{"compound": "YGaTe2 (yttrium gallium telluride)", "space_group": "No. 166", "method": "r²SCAN+rVV10", "net magnetic moment μ [μB/atom]": 0.00}
{"compound": "Cd3Te2S", "space_group": "No. 9", "method": "HSE06+D3", "calculated energy band gap [eV]": 1.64}
{"compound": "Ba2Co2AlF11 (barium cobalt aluminum fluoride)", "space_group": "No. 145", "method": "r²SCAN+U", "min ω_opt(Γ) [cm⁻¹]": 39}
{"compound": "PbSnTeSe", "space_group": "No. 160", "method": "HSE06 hybrid DFT", "calculated lowest direct bandgap [eV]": 0.41}
{"compound": "BaCaBr4 (barium calcium bromide)", "space_group": "No. 13", "method": "full matrix elements in PBEsol, on HSE06's bands", "μn computed using full matrix elements [cm²/Vs]": 38, "hole mobility μh (full matrix elements) [cm²/Vs]": 1}
{"compound": "LaMoO4 (lanthanum molybdenum oxide)", "space_group": "No. 88", "method": "HSE06 hybrid DFT", "calculated lowest direct bandgap [eV]": 1.80, "calculated Eg (with SOC) [eV]": 1.69}
{"compound": "cubic GeTe", "method": "r²SCAN+rVV10", "volumetric mass density [g cm⁻³]": 6.33, "atomization energy per atom [eV atom⁻¹]": 3.30, "experimental value": "density 6.16 g/cm³ (cubic, 298 K); GeTe (R3m): cohesive energy 589 kJ/mol (heats of formation)"}
{"compound": "Ba2EuNbO6 (barium europium niobium oxide)", "space_group": "No. 12", "method": "HSE06 hybrid DFT", "calculated energy band gap [eV]": 3.71}
{"compound": "Mn2AgZn9 intermetallic", "space_group": "No. 123", "system": "(112) surface", "method": "r2SCAN meta-GGA", "surface energy [J m-2]": 1.06}
{"compound": "HfS2I2", "space_group": "C2/m", "method": "r²SCAN+D4", "formation enthalpy [eV atom⁻¹]": -1.06}
{"compound": "Sc2Zr3N4 (scandium zirconium nitride)", "space_group": "No. 164", "system": "(10-12) surface", "method": "r2SCAN meta-GGA", "workfunction [eV]": 3.06}
{"compound": "NaCu2NbS4 (sodium copper niobium sulfide)", "space_group": "No. 40", "method": "r2SCAN meta-GGA", "volumetric mass density [g cm⁻³]": 3.22, "decomposition energy (negative if stable) [meV/atom]": 25, "atomization energy per atom [eV atom⁻¹]": 4.27}